First-principles data

U<sub>3</sub>VSb<sub>5</sub> (P6<sub>3</sub>/mcm, #193) was studied in DFT-r2SCAN, where its ρλ product along the least favorable axis equals 64.3 ×10⁻¹⁶ Ω m² and its spin polarization P of the electric current equals -75 %. C<sub>9</sub>H<sub>10</sub>NO<sub>12</sub>Tb (P-1, #2) was studied in r2SCAN+rVV10, where its 44 component of the elastic stiffness tensor in Voigt notation equals 17.0 GPa, its 55 component of the elastic stiffness tensor in Voigt notation equals 12.2 GPa, its 66 component of the elastic stiffness tensor in Voigt notation equals 12.6 GPa, its 14 component of the elastic stiffness tensor in Voigt notation equals 5.6 GPa, its 15 component of the elastic stiffness tensor in Voigt notation equals 3.5 GPa and its 16 component of the elastic stiffness tensor in Voigt notation equals 7.8 GPa.